Computed values

| formula | symmetry | system | method | remark | result | measured |
|---|---|---|---|---|---|---|
| orthorhombic Sb3InO4Se2 | Amm2, #38 | pressurized to 4 GPa | GGA-PBEsol | - | density of states within about 0.2 eV of the Fermi level 0.082 states/eV per atom | - |
| monoclinic TaNb2CO2 | Cm, #8 | +1.5% [010] uniaxial strain | TPSS | - | density of states within about 0.2 eV of the Fermi level 0.534 states/eV per atom; energy relative to the unstrained cell 2.426 meV/atom; uniaxial stress, positive in tension 4.774 GPa | - |
| cubic Tl2InVF6 | Fm-3m, #225 | - | GGA-PBE | - | density of states within about 0.2 eV of the Fermi level 0.749 states/eV per atom; spin polarisation near the Fermi level 100 %; largest spin moment on one atom 1.819 μB | - |
| Zr3O | R-3c | +1.5% uniaxial strain along [0001], other dimensions held | AM05 | doubtful | density of states within about 0.2 eV of the Fermi level 0.441 states/eV per atom | - |
| monoclinic SbGaNP | Pm, #6 | uniaxially strained by +1.5% along [001], zero transverse strain | PBE+D3(BJ) | - | density of states within about 0.2 eV of the Fermi level 0.109 states/eV per atom | - |
| orthorhombic CrGeTe2 | Pnnm, #58 | biaxially strained by -0.8% in the (001) plane | BLYP | - | density of states within about 0.2 eV of the Fermi level 0.251 states/eV per atom; spin polarisation near the Fermi level 99.18 %; largest spin moment on one atom 3.810 μB | - |
| hexagonal Cs3NbAl2Ge3 | P-62m, #189 | - | GGA-PBEsol | - | density of states within about 0.2 eV of the Fermi level 0.840 states/eV per atom | - |
| trigonal PbNbCSn | P3m1, #156 | at the lattice parameters of PbTiCSn | GGA-PBE | - | density of states within about 0.2 eV of the Fermi level 0.786 states/eV per atom | - |
| delta2-MoN | - | - | GGA-PBEsol | - | density of states within about 0.2 eV of the Fermi level 0.462 states/eV per atom; mean Fermi velocity 7.021 10⁵ m/s | - |
| BiSbS3 | Immm | - | LDA | doubtful: it relaxed to a cell whose proportions differ from the given one's by over 8% | density of states within about 0.2 eV of the Fermi level 0.376 states/eV per atom | - |
| orthorhombic Ta2W3 | Fmmm, #69 | - | PW91 | - | density of states within about 0.2 eV of the Fermi level 0.538 states/eV per atom | - |
| B20 MnSi | P2_13, #198 | -1.6% [111] uniaxial strain | GGA-PBE | - | density of states within about 0.2 eV of the Fermi level 0.670 states/eV per atom; spin polarisation near the Fermi level -32.59 %; largest spin moment on one atom 0.902 μB | unstrained MnSi (B20, P213): ordered moment 0.4 μB (for Mn, approximate, helical ordered state) |
| monoclinic LaYRu4Sb4 | C2/m, #12 | +1.5% [001] uniaxial strain | GGA-PBE | - | density of states within about 0.2 eV of the Fermi level 0.477 states/eV per atom; energy relative to the unstrained cell 1.527 meV/atom; uniaxial stress, positive in tension 1.603 GPa | - |
| trigonal HgMnSSe | P3m1, #156 | - | GGA-PBEsol | not the ground state; doubtful | density of states within about 0.2 eV of the Fermi level 0.076 states/eV per atom; spin polarisation near the Fermi level 18.88 % | - |
| MgPbBi2 | P4/mmm | - | LDA | - | density of states within about 0.2 eV of the Fermi level 0.485 states/eV per atom; mean Fermi velocity 9.794 10⁵ m/s | - |
| tetragonal CoNiSi2 | P4/mmm, #123 | biaxially strained by -1.2% in the (100) plane | GGA-PBE | - | density of states within about 0.2 eV of the Fermi level 0.523 states/eV per atom | - |
| trigonal MnSiSb2 | P3m1, #156 | biaxially strained by +1.5% in the (0001) plane | GGA-PBEsol | - | density of states within about 0.2 eV of the Fermi level 0.472 states/eV per atom; mean Fermi velocity 4.271 10⁵ m/s; spin polarisation near the Fermi level -33.96 %; largest spin moment on one atom 3.353 μB | - |
| rhombohedral RuCoNi2 | R-3m, #166 | - | GGA-PBE | - | density of states within about 0.2 eV of the Fermi level 1.342 states/eV per atom; mean Fermi velocity 2.905 10⁵ m/s; spin polarisation near the Fermi level -32.54 %; largest spin moment on one atom 1.735 μB | - |
| hexagonal NbSe2 | P6_3/mmc, #194 | - | LDA | - | density of states within about 0.2 eV of the Fermi level 0.927 states/eV per atom | - |
| Lu | P63/mmc | at 2 GPa | GGA-PBEsol | - | density of states within about 0.2 eV of the Fermi level 1.594 states/eV per atom; Drude plasma energy (mean over directions) 4.566 eV; Drude plasma energy (in the basal plane) 3.864 eV; Drude plasma energy (along c) 5.717 eV; resistivity times mean free path, ρλ (mean over directions) 9.085 10⁻¹⁶ Ω m²; resistivity times mean free path, ρλ (in the basal plane) 12.99 10⁻¹⁶ Ω m² | - |
| Mo2Ni | P-3m1 | on the lattice of Ru2Ni | WC | - | density of states within about 0.2 eV of the Fermi level 0.953 states/eV per atom; mean Fermi velocity 3.960 10⁵ m/s | - |
| trigonal BaGa2H2 | P-3m1, #164 | - | rev-vdW-DF2 | - | density of states within about 0.2 eV of the Fermi level 0.053 states/eV per atom | - |
| NbTa3P4 | Pm | +1.2% uniaxial strain along [100] | GGA-PBE | - | density of states within about 0.2 eV of the Fermi level 0.421 states/eV per atom; energy relative to the unstrained cell 0.930 meV/atom; uniaxial stress, positive in tension 1.301 GPa | - |
| hexagonal WReS4 | P-6m2, #187 | - | rev-vdW-DF2 | - | density of states within about 0.2 eV of the Fermi level 0.540 states/eV per atom; spin polarisation near the Fermi level 14.71 %; largest spin moment on one atom 0.407 μB | - |
| PtAg2H2 | Immm | +0.75% uniaxial strain along [010] | GGA-PBEsol | - | density of states within about 0.2 eV of the Fermi level 0.155 states/eV per atom; energy relative to the unstrained cell 0.056 meV/atom; uniaxial stress, positive in tension 0.206 GPa | - |
| tetragonal SnNbGe2 | P-4m2, #115 | - | vdW-DF-cx | - | density of states within about 0.2 eV of the Fermi level 0.770 states/eV per atom; mean Fermi velocity 3.436 10⁵ m/s | - |
| cubic Co3Fe | Pm-3m, #221 | - | PW91 | - | density of states within about 0.2 eV of the Fermi level 1.011 states/eV per atom; mean Fermi velocity 3.202 10⁵ m/s; spin polarisation near the Fermi level -70.05 %; largest spin moment on one atom 2.679 μB | - |
| body-centered cubic Au | - | - | AM05 | - | density of states within about 0.2 eV of the Fermi level 0.276 states/eV per atom; mean Fermi velocity 14.32 10⁵ m/s; elastic constant C11 173.3 GPa; elastic constant C12 174.3 GPa; elastic constant C44 90.47 GPa | - |
| rhombohedral Sn2C3 | R3m, #160 | - | rVV10 | - | density of states within about 0.2 eV of the Fermi level 0.204 states/eV per atom | - |
| cubic RuCo | Pm-3m, #221 | - | GGA-PBEsol | - | density of states within about 0.2 eV of the Fermi level 1.703 states/eV per atom; mean Fermi velocity 3.143 10⁵ m/s; spin polarisation near the Fermi level -52.90 %; largest spin moment on one atom 1.287 μB; energy relative to the Cmmm structure -68.93 meV/atom | - |
| monoclinic HfPtSe4 | C2/m, #12 | +3.6% equibiaxial strain in (100), other strain components zero | PBE+D3(BJ) | doubtful | density of states within about 0.2 eV of the Fermi level 0.107 states/eV per atom | - |
| monoclinic Hf3NbN4 | C2/m, #12 | - | GGA-PBE | - | density of states within about 0.2 eV of the Fermi level 0.316 states/eV per atom | - |